A Ti-for-B substitution in c-BN (lowest-energy configuration for each charge state) was studied in DD-r²SCAN (remark: not checked against measurements), where its elastic dipole P at charge 0, with Pij = P δij (positive for expansion of the host) equals 31.1 eV.

Within DFT-r2SCAN, Zr on Ga's site in zinc-blende GaP in F-43m (in its lowest form at each charge) (remark: not checked against measurements) is found to have a one third of the trace of the isotropic elastic dipole tensor, Tr(P)/3, in the +1 charge state with the Fermi energy at the valence-band edge (positive if the defect expands the lattice) of 7.8 eV.

Within DFT-r2SCAN, a Ta-for-Ga substitution in ZB AsGa (lowest-energy configuration for each charge state) is found to have a one third of the trace of the isotropic elastic dipole tensor, Tr(P)/3, in the +2 charge state with the Fermi energy at the valence-band edge (positive if the defect expands the lattice) of 5.6 eV.

Within DFT-HSE06, a missing Zn atom in cubic SeZn (lowest-energy configuration for each charge state) (remark: not checked against measurements) is found to have a one third of the trace of the isotropic elastic dipole tensor, Tr(P)/3, in the -2 charge state with the Fermi energy at the valence-band edge (positive if the defect expands the lattice) of -4.4 eV.

Within DD-r²SCAN, a Te-for-Sb substitution in zincblende GaSb in F-43m (lowest-energy configuration for each charge state) (remark: not checked against measurements) is found to have a one third of the trace of the isotropic elastic dipole tensor, Tr(P)/3, in the +1 charge state with the Fermi energy at the valence-band edge (positive if the defect expands the lattice) of 2.2 eV.

Within DFT-r2SCAN, a Pd-for-In substitution in ZB InP (lowest-energy configuration for each charge state) (remark: the spin is unsure) is found to have an elastic dipole P at charge 0, with Pij = P δij (positive for expansion of the host) of -5.3 eV.